Simulation summary

| Compound | Symmetry | Functional | Result |
|---|---|---|---|
| tetragonal Ba2Zn3Al5 | #115 | r²SCAN | V_zz(Ba) 3.29 ×10²¹ V/m²; EFG asymmetry (Ba) 0.18; magnitude of the Ba quadrupole coupling constant 18.8 MHz; highest NQR transition frequency for Ba 9.44 MHz |
| cubic Cs2EuSnCl6 | #225 | r2SCAN+rVV10 | V_zz(Cs) 0.00 ×10²¹ V/m²; V_zz(Eu) 0.00 ×10²¹ V/m²; V_zz(Sn) 0.00 ×10²¹ V/m²; V_zz(Cl) 4.93 ×10²¹ V/m²; EFG asymmetry (Cl) 0.00; magnitude of the Cl quadrupole coupling constant 9.75 MHz |
| cubic SrCo3Pd4O12 | #204 | r2SCAN+U | V_zz(Sr) 0.00 ×10²¹ V/m²; V_zz(Co) -6.52 ×10²¹ V/m²; EFG asymmetry (Co) 0.20; magnitude of the Co quadrupole coupling constant 66.2 MHz; highest NQR transition frequency for Co 14.1 MHz; V_zz(O) -14.4 ×10²¹ V/m² |
| Co2NiGa2 | Cmcm | r²SCAN | V_zz(Ni) 2.04 ×10²¹ V/m²; EFG asymmetry (Ni) 0.48; magnitude of the Ni quadrupole coupling constant 7.97 MHz; highest NQR transition frequency for Ni 4.14 MHz |
| orthorhombic BaP4Te2 | #62 | r2SCAN+rVV10 | V_zz(Ba) 2.86 ×10²¹ V/m²; EFG asymmetry (Ba) 0.13; magnitude of the Ba quadrupole coupling constant 16.3 MHz; highest NQR transition frequency for Ba 8.18 MHz |
| tetragonal Ti4MnFe | #123 | r²SCAN | V_zz(Mn) 0.50 ×10²¹ V/m²; EFG asymmetry (Mn) 0.00; magnitude of the Mn quadrupole coupling constant 3.96 MHz; highest NQR transition frequency for Mn 1.19 MHz; V_zz(Fe) -0.24 ×10²¹ V/m²; EFG asymmetry (Fe) 0.00 |
| Rb2K3IO6 | C2/m | r²SCAN | V_zz(Rb) -9.47 ×10²¹ V/m²; EFG asymmetry (Rb) 0.75; magnitude of the Rb quadrupole coupling constant 30.6 MHz; highest NQR transition frequency for Rb 16.7 MHz; V_zz(I) -1.55 ×10²¹ V/m²; EFG asymmetry (I) 0.21 |
| monoclinic C15H15BrO3 | #4 | r2SCAN+rVV10 | V_zz(Br) 74.8 ×10²¹ V/m²; EFG asymmetry (Br) 0.12; magnitude of the Br quadrupole coupling constant 558 MHz; highest NQR transition frequency for Br 280 MHz |